Calculated properties

crystal & symmetry & case & method & remark & substitution energy E_sub [eV] \\
\hline
Sn2CdMg3O8 & C2/m & substitutional Al impurity at the Sn site, site fraction 1/4 & r2SCAN+D3(BJ) & doubtful: it includes the strain energy of another functional's geometry & -1.61 \\